First-principles data

| formula | system | method | remark | result |
|---|---|---|---|---|
| monoclinic hafnium dioxide | silver at an interstitial site, overall spin moment 0 μB when the defect charge is +3, 1 μB when it is +2 | HISS | such values missed their lab check | lattice relaxation energy in charge state +3, starting from the relaxed structure of charge state +2 1.18 eV; Huang–Rhys factor in charge state +3, starting from the geometry of charge state +2 23; effective phonon energy ħΩ in charge state +3, along the +3/+2 configuration coordinate 45 meV; lattice relaxation energy in charge state +2, starting from the relaxed structure of charge state +3 1.32 eV; Huang–Rhys factor in charge state +2, starting from the geometry of charge state +3 28; effective phonon energy ħΩ in charge state +2, along the +3/+2 configuration coordinate 43 meV |
| *CH₃C(CH)NCHCHNC(CH₂)CH₃ → *CH₃C(CH)NCHCHNC(CH)CH₃ + *H on the Al/Ni-terminated NiAl(110) facet | - | harmonic transition-state theory on r2SCAN+rVV10//rev-vdW-DF2 | the same calculation in rev-vdW-DF2 missed its lab check on barriers | log10 of the forward rate coefficient in s⁻¹ at 200 °C 9.6; log10 of the forward rate coefficient in s⁻¹ at 300 °C 10.2; log10 of the forward rate coefficient in s⁻¹ at 400 °C 10.6; log10 of the reverse rate coefficient in s⁻¹ per surface site at 300 °C, for unit coverages of the reacting species 7.8 |